First-principles data

Compound  Symmetry  Case  Theory  Remark  Result
monoclinic HfO2  P21/c, #14  Mg-on-Hf substitution (Mg_{Hf}), charge -1, spin 1/2, about C1 symmetry, nucleus: O with 2 Hf at 2.16 to 2.23 Å and 1 Mg at 2.17 Å, with the most spin  r2SCAN on HSE06 geometries  this charge is never the stable one  quadrupolar coupling constant χ of oxygen-17 -13.3 MHz; net spin within the atom's Voronoi cell 0.771 electrons
bixbyite In2O3  -  N in an interstitial position (N_{i}), charge +1, spin 1, about C1 symmetry, nucleus: O with 4 In at 2.17 to 2.23 Å, 2.72 Å from the atom with the most spin  r2SCAN on HSE06 geometries  the sign means little, as η is near 1  quadrupolar coupling constant χ of oxygen-17 -1.37 MHz
InGaZnO4  P2/m, #10  Os-on-Ga substitution (Os_{Ga}), Ga and Zn ordered in rows, charge +2, spin 1/2, about Cs symmetry, nucleus: O with 1 Os at 1.98 Å and 3 In at 2.25 to 2.28 Å, 1.98 Å from the atom with the most spin  r2SCAN on HSE06 geometries  -  quadrupolar coupling constant χ of oxygen-17 -3.46 MHz; net spin within the atom's Voronoi cell 0.062 electrons
HfZrO4  Pc, #7  N in an interstitial position (N_{i}), polar orthorhombic phase, Hf and Zr in alternate (001) planes, charge -2, spin 1/2, about C1 symmetry, nucleus: O with 1 N at 2.05 Å, 3 Zr at 2.12 to 2.75 Å and 1 Hf at 2.14 Å, part of the defect, 2.05 Å from the atom with the most spin  DFT-HSE06  this charge is never the stable one; the sign means little, as η is near 1  quadrupolar coupling constant χ of oxygen-17 -2.82 MHz; asymmetry parameter of the electric-field-gradient (EFG) tensor 0.98
alpha-Al2O3  -  Al-site vacancy (V_{Al}), charge +2, spin 3/2, about C1 symmetry, nucleus: O with 4 Al at 1.88 to 2.04 Å, 5.12 Å from the atom with the most spin  PBEsol on HSE06 geometries  a lower, rearranged state exists; the state is in doubt; the sign means little, as η is near 1  quadrupolar coupling constant χ of oxygen-17 -1.45 MHz
α-quartz SiO2  P3221, #154  O-O pair (O_{i}–O_{i}), charge +1, spin 1/2, about C2 symmetry, nucleus: O with 2 Si at 1.64 Å, 2.08 Å from the atom with the most spin, mean of 2 alike  r2SCAN on HSE06 geometries  the sign means little, as η is near 1  quadrupolar coupling constant χ of oxygen-17 -4.85 MHz
c-Si  -  H-O pair (H_{i}–O_{i}), charge 0, spin 1/2, about Cs symmetry, nucleus: O with 2 Si at 1.62 to 1.65 Å, part of the defect, 2.99 Å from the atom with the most spin  r2SCAN on HSE06 geometries  this charge is never the stable one; probably depends on the cell's size  quadrupolar coupling constant χ of oxygen-17 -4.40 MHz; net spin within the atom's Voronoi cell 0.013 electrons
rutile SnO2  P42/mnm, #136  Fe-on-Sn substitution (Fe_{Sn}), charge 0, spin 2, about D2h symmetry, nucleus: O with 3 Sn at 2.05 to 2.07 Å, 3.79 Å from the atom with the most spin, mean of 4 alike  r2SCAN on HSE06 geometries  -  quadrupolar coupling constant χ of oxygen-17 6.30 MHz; net spin within the atom's Voronoi cell 0.007 electrons
rutile TiO2  P42/mnm, #136  Al-on-Ti substitution (Al_{Ti}), charge 0, spin 1/2, about C1 symmetry, nucleus: O with 1 Al at 1.95 Å and 2 Ti at 2.16 to 2.17 Å, with the most spin  r2SCAN on HSE06 geometries  -  quadrupolar coupling constant χ of oxygen-17 -12.5 MHz; net spin within the atom's Voronoi cell 0.790 electrons
zircon-type HfSiO4  -  hafnium–oxygen divacancy (V_{Hf}–V_{O}), charge -3, spin 1/2, about Cs symmetry, nucleus: O with 1 Si at 1.63 Å and 2 Hf at 2.19 to 2.28 Å, 1.63 Å from the atom with the most spin  DD-PBE0 on HSE06 geometries  the sign means little, as η is near 1  quadrupolar coupling constant χ of oxygen-17 3.34 MHz
wurtzite ZnO  -  F-vacancy pair (F_{O}–V_{Zn}), charge 0, spin 1/2, about C1 symmetry, nucleus: O with 4 Zn at 1.96 to 1.99 Å, 3.02 Å from the atom with the most spin  r2SCAN on HSE06 geometries  -  quadrupolar coupling constant χ of oxygen-17 -0.62 MHz; net spin within the atom's Voronoi cell 0.036 electrons
baddeleyite (ZrO2)  -  C-on-O substitution (C_{O}), charge +1, spin 1/2, on the O site with 3 Zr at a mean 2.09 Å, about C1 symmetry, nucleus: O with 4 Zr at 2.16 to 2.29 Å, 2.65 Å from the atom with the most spin  r2SCAN on HSE06 geometries  this charge is never the stable one  quadrupolar coupling constant χ of oxygen-17 -1.07 MHz; net spin within the atom's Voronoi cell 0.027 electrons